When a neutral Ti vacancy (next to 1 Ge and 4 Si) in Ti2V2GeSi (P4mm) (24-atom cell, from the pure elements) is calculated with PBEsol, the ΔEf is 4.1 eV.

We ran r2SCAN on Ta substituting for Ca in orthorhombic CaZrO3 (Pnma) (25% Ta) and found that its cell spin magnetic moment is 1 μ_B and its largest on-site spin moment is 0.332 μ_B.

When Ba substituting for Sr in SrBi2O4 (C2/m) (1 in 4) is calculated with rVV10, the energy of substitution is 0.2 eV.

When a (10-10)-oriented In3CuPd2La3 surface (P-62m) (19.7-Å-thick slab) is calculated with r2SCAN+SOC, the electronic DOS in a window of about ±0.2 eV centered on the Fermi energy is 0.680 states/eV per atom.

We ran r2SCAN on a (010)-oriented CuPdLa2 surface (Amm2) (3.9-Å-thick slab) and found that its mean nearest-neighbour distance is 2.847 Å, its slab thickness between the outermost nuclei is 2.753 Å and its shortest interatomic distance is 2.771 Å.

We ran PBEsol on P-site Te (8-fold site) in HgSr2P2 (Cmc21) (1/12 substitution) (remark: doubtful) and found that its energy of substitution is -0.1 eV.

When AgCuIn4 (P4/mmm) is calculated with r2SCAN, the bulk modulus K is 62 GPa.

When CuCsSe (Cmcm) is calculated with HISS+SOC, the CBM effective mass is 0.39 m_e.

We ran HSE06 on a neutral vacant Mo site in MoTi5 (P-1) (molybdenum-rich, 36 atoms/cell) (remark: doubtful: it includes the strain energy of another functional's geometry) and found that its ΔEf is 2.7 eV.

We ran optB88-vdW on a (100)-oriented SnK2Br4 surface (C2/m) (18.6-Å-thick slab) and found that its electron affinity (EA) is 2.7 eV.

When a (11-20)-oriented IrBaO3 surface (P63mc) (11.4-Å-thick slab) is calculated with r2SCAN, the mean nearest-neighbour distance is 2.153 Å, the slab thickness between the outermost nuclei is 10.94 Å and the shortest interatomic distance is 1.962 Å.

We ran PBEsol on TlAsSe3 (P21) and found that its lowest zone-center optical phonon frequency (negative if imaginary) is 26.31 cm-1.